Q: What does LAK on r²SCAN geometries give for a Ga atom (bonded to 4 O; 3.43 Å from the defect) at interstitial H (charge -1; as H on metal; nearest metals Ga at 1.5 Å, In at 3.0 Å, Ga at 3.2 Å, Ga at 3.4 Å and Ga at 3.5 Å) in underdense amorphous InGaZnO₄ of density 4.75 g/cm³ (remark: such values missed their lab check; a learned potential made the glass; usually not the lowest form at this charge)?
A: The NQCC C_Q for Ga-71 is -15.8 MHz.